First-principles data

Crystal; System; Theory; Result
gaseous AlH(NEtMe2)⁺; doublet, cation of: (ethyldimethylamine)hydridoaluminium; ωB97X-D3(BJ); "centre-to-ligand Al–H distance 1.589 angstrom; Al-N internuclear distance 1.998 angstrom; angle H-Al-N 106 degrees"
gaseous AlH(NH3); name: amminehydridoaluminium; ωB97X-D3(BJ); "centre-to-ligand Al–H distance 1.671 angstrom; Al-N internuclear distance 2.232 angstrom; angle H-Al-N 82 degrees"
insertion reaction AlH(CH₃)₂ + SiCl₂ → Al(SiHCl₂)(CH₃)₂ in the gas phase; -; ωB97X-D3(BJ); "length of the reacting Al–H bond in the first reactant 1.59 angstrom; Mayer's bond order for the reacting aluminum-hydrogen bond in the first-listed reactant 0.94; Hirshfeld charge of Al in the first reactant 0.55 e"
gaseous AlH(tBu)⁺; singlet, cation of: (tert-butyl)hydridoaluminium; ωB97X-D3(BJ); "centre-to-ligand Al–H distance 1.564 angstrom; centre-to-ligand Al–C distance 1.943 angstrom; angle C-Al-H 180 degrees"
gaseous AlH2(PH3)⁻; singlet, anion of: dihydrido(phosphine)aluminium; ωB97X-D3(BJ); "centre-to-ligand Al–H distance 1.677 angstrom; Al-P internuclear distance 2.497 angstrom; H–Al–H angle 99 degrees; minimum H-Al-P angle 82 degrees; widest H–Al–P angle 88 degrees"
gaseous AlH2(OtBu); -; PBE0-D3(BJ); "Al-H bond distance, center to ligand 1.576 angstrom; Al-O bond distance, center to ligand 1.685 angstrom; IAO charge on the central Al 0.95 e; Bader partial charge on the Al centre 2.31 e"
gaseous AlH2Br; -; PBE0-D3(BJ); "Al-H bond distance, center to ligand 1.574 angstrom; Al-Br bond distance, center to ligand 2.252 angstrom; IAO charge on the central Al 0.77 e; Bader partial charge on the Al centre 2.24 e"
gaseous AlH2Cl⁻; doublet, anion of: chlorodihydridoaluminium; ωB97X-D3(BJ); "centre-to-ligand Al–H distance 1.627 angstrom; Al-Cl internuclear distance 2.240 angstrom; angle Cl-Al-H 107 degrees; H–Al–H angle 112 degrees"
gaseous AlH3(PMe3); -; PBE0-D3(BJ); "Al-H bond distance, center to ligand 1.605 angstrom; Al-P bond distance, center to ligand 2.445 angstrom; IAO charge on the central Al 0.31 e; Bader partial charge on the Al centre 2.22 e"
metathesis reaction AlH(CH₃)₂ + Si₂H₆ → AlH₂(CH₃) + CH₃SiH₂SiH₃ in the gas phase; -; ωB97X-D3(BJ); "new Al–H bond length in the first product 1.59 angstrom; Al–H Mayer bond order in the first product (new bond) 0.95; Al Hirshfeld charge (first product) 0.52 e; new Si–C bond length in the second product 1.88 angstrom; Mayer bond order of the second product's new silicon–carbon bond 1.11; net charge on the second product's reaction-site silicon from Hirshfeld population analysis 0.23 e"
gaseous AlH(nBu)⁻; singlet, anion of: butylhydridoaluminium; ωB97X-D3(BJ); "centre-to-ligand Al–H distance 1.701 angstrom; centre-to-ligand Al–C distance 2.053 angstrom; angle C-Al-H 95 degrees"
gaseous [AlH2(OEt)]2; -; PBE0-D3(BJ); "Al-H bond distance, center to ligand 1.587 angstrom; shortest Al-O distance, centre to ligand 1.845 angstrom; upper end of the range of central Al to ligand O distances 1.848 angstrom; IAO charge on the central Al 0.91 e; Bader partial charge on the Al centre 2.37 e; r(M···M) between the two central atoms 2.796 angstrom"